First-principles data

| formula | space group | theory | remark | excess enthalpy over a mechanical mixture of C2/m TiSn2SiO8 and C2/m TiZr2SiO8 [meV per atom] |
|---|---|---|---|---|
| triclinic TiZrSnSiO8 | #2 | GGA-PBE | doubtful: the cell and its end members may not have kept one structure | 12.06 |